Calculated properties

According to r2SCAN, an α-In2Se3-type In2S3 monolayer (under +1% biaxial strain, homogeneous polarization switching with fixed lattice constants) (remark: not checked against measurements) has a switching barrier of 52.15 meV per 5-atom cell.
According to r2SCAN, an α-In2Se3-type monolayer of Ga2S3 (at -2% biaxial strain, uniform polarization reversal at fixed lattice) (remark: not checked against measurements) has a switching barrier of 112.93 meV per 5-atom cell.
According to LDA, an α-In2Se3-type Ga2Se3 monolayer (uniform polarization reversal at fixed lattice) (remark: not checked against measurements; the gap closes away from the polar form, so it's sensitive to the k-mesh) has a switching barrier of 92.82 meV per 5-atom cell.
At the HSE06 on r²SCAN+rVV10 geometries level, monolayer α-In2Se3 (under -1% biaxial strain, homogeneous polarization switching with fixed lattice constants) (remark: not checked against measurements; not at this method's own saddle) shows a switching barrier of 50.80 meV per 5-atom cell.